DFT results

compound; space group; case; functional; remark; result
MoReSn2S8; #156; -; PBE+D3(BJ); -; density of states within about 0.4 eV of the Fermi energy 0.221 states/eV per atom
ThTc2Si2; #139; neutral silicon on the technetium site (Si_Tc), biaxial ε∥ = +1.6%, (001) plane in the ordered lattice's basis, cell size 25 atoms; DFT (PBEsol); -; density of states within about 0.4 eV of the Fermi energy 0.763 states/eV per atom
LuGa3; #221; -; DFT-LDA; doubtful; density of states within about 0.4 eV of the Fermi energy 0.330 states/eV per atom
PtNiSiGe; #4; -; r2SCAN meta-GGA; -; density of states within about 0.4 eV of the Fermi energy 0.313 states/eV per atom
MoN; P63/mmc; neutral N vacancy, 32-atom cell; DFT (PBEsol); -; density of states within about 0.4 eV of the Fermi energy 0.427 states/eV per atom
Si3CGe2; I-4m2; -; DFT-LDA; doubtful; density of states within about 0.4 eV of the Fermi energy 0.131 states/eV per atom
MnP-type NiSi; Pnma; Ga substituting for Si, 1 in 16; r2SCAN meta-GGA; -; density of states within about 0.4 eV of the Fermi energy 0.264 states/eV per atom
bcc Fe; Im-3m; Co substituting for Fe, 1 in 32; r2SCAN meta-GGA; -; "density of states within about 0.4 eV of the Fermi energy 0.671 states/eV per atom; electron spin polarization in an energy window around EF -37.53 %; net spin magnetic moment per cell 80.84 Bohr magnetons; largest atomic spin magnetic moment 2.720 Bohr magnetons"
rutile-type iridium dioxide; -; neutral vacancy on the iridium sublattice (V_Ir), supercell of 24 atoms; DFT (PBEsol); -; density of states within about 0.4 eV of the Fermi energy 0.556 states/eV per atom
ordered Zr0.5Ti0.5Si2; #22; -; DFT (PBEsol); -; density of states within about 0.4 eV of the Fermi energy 0.343 states/eV per atom
zeta′-Au5Sn; -; neutral vacancy on the gold sublattice (V_Au) (next to 10 Au and 2 Sn), supercell of 24 atoms; DFT (PBEsol); doubtful: the k-mesh, or the interpolation on it, may be too coarse; density of states within about 0.4 eV of the Fermi energy 0.310 states/eV per atom
Fe4Pt5Ni7; P-4m2; -; r2SCAN meta-GGA; -; "density of states within about 0.4 eV of the Fermi energy 0.589 states/eV per atom; electron spin polarization in an energy window around EF -55.94 %; largest atomic spin magnetic moment 3.362 Bohr magnetons"
Hf3VSe8; -; As substituting for Se (next to 3 Hf) in a sheet, 4.17% As; optB88-vdW; -; "density of states within about 0.4 eV of the Fermi energy 0.372 states/eV per atom; electron spin polarization in an energy window around EF 59.93 %; net spin magnetic moment per cell 3.08 Bohr magnetons; largest atomic spin magnetic moment 1.285 Bohr magnetons"
ordered Hf0.5Ti0.5Si; #8; germanium-on-silicon substitution (Ge_Si) (site 5 of 6), 6.25% Ge substitution; DFT (PBEsol); -; density of states within about 0.4 eV of the Fermi energy 0.353 states/eV per atom
NiIn3; #12; -; vdW-DF-cx; -; density of states within about 0.4 eV of the Fermi energy 0.455 states/eV per atom
PdNiGe2; #31; -; PBE+rVV10L; -; density of states within about 0.4 eV of the Fermi energy 0.337 states/eV per atom